According to DFT-r2SCAN, a hydrogen interstitial (H(i)) in Ta4N5 (space group I4/m) (another low site, H next to 1 N, 1.22 Å from the nearest ideal N site) has a shortest hydrogen-nitrogen distance of 1.04 Å.